one-shot HSE06 on r2SCAN+rVV10 orbitals and geometries gives a free-standing (101) slab of tetragonal (P42/nmc) HfO₂ with 6 cation layers (indexed on a 3.6 × 3.6 × 5.2 Å cell, with 2 H2O taken up on each face, doped with 2 N for O and 1 O vacancy per 45 Å² cell, dopants in the outermost cation layer at the face with the lower vacuum level before doping) (remark: not checked against measurements; the doped film is only metastable) an energy to dissolve nitrogen, consuming NH₃ and producing H₂O of 1.309 eV per N. r2SCAN+rVV10 gives a Y atom (in C12H14Y; bonded to 10 C, and to 2 O of the surface) of the adsorbed product of the step O-H* + Y(MeCp)3 → O-Y(MeCp)2* + MeCpH on α-cristobalite SiO2(101) with 4.9 single silanols per nm² (coverage 0.61 per nm²) (remark: the product may have lower forms) a min. Y-C bond distance of 2.61 Å, a largest bond length d(Y–C) of 2.73 Å, a shortest Y(adsorbate)–O(surface) bond length of 2.20 Å, a d_max(Y–O_surf) of 2.47 Å and a vertical position with respect to the top non-H surface atom prior to adsorption of 1.5 Å.